[ωB97X-D3(BJ)] ligand redistribution HfI4(g) + Zn(C2H5)2(g) → Hf(C2H5)I3(g) + Zn(C2H5)I(g): bond length r(Hf–I) (reactant 1, reacting bond) = 2.64 Å, BO_Mayer(Hf–I) of the reacting bond in reactant 1 = 1.26, Hirshfeld charge of Hf in the first reactant = 0.39 e, R_Zn–C (reacting bond in reactant 2) = 1.96 Å, Zn-C Mayer BO (reacting bond, reactant 2) = 0.97, zinc partial charge in reactant 2 (Hirshfeld scheme) = 0.48 e